formula & symmetry & system & functional & D(E) averaged from about 0.4 eV below to about 0.4 eV above E$_{F}$ [states/eV per atom] \\
\hline
CsCl-type RhAl & - & Sc$_\text{Rh}$, sublattice concentration 1/16 & DFT-r2SCAN & 0.338 \\
Si$_{11}$C & P3m1 & - & r2SCAN+rVV10 & 0.062 \\
Zr$_{4}$NiC$_{3}$ & P6$_{3}$/mmc & - & TM & 0.326 \\
AgCu7 & P2/m & - & optPBE-vdW & 0.287 \\